Computed values

## monoclinic HfZr5N6(010) surface [C2/m], d_slab = 4.8 Å
PBE results
remark: doubtful: it includes the strain energy of another functional's geometry
surface energy per unit area: 2.64 J/m2

## C15 SrPt2, H_i×, Pt-rich case, periodic cell with 24 atoms
PBE results
E_f: 0.31 eV